| compound | space group | functional | elastic stiffness constant C33 [GPa] | elastic stiffness constant C44 [GPa] | Voigt-Reuss-Hill Poisson ratio ν_VRH | polycrystalline P-wave velocity [km s⁻¹] | S-wave velocity of the polycrystalline material [km s⁻¹] | Debye characteristic temperature from elastic data [K] |
|---|---|---|---|---|---|---|---|---|
| Al5PtCo2 | I4/mmm | optPBE-vdW | 148.9 | 53.89 | 0.343 | 5.501 | 2.688 | 377.1 |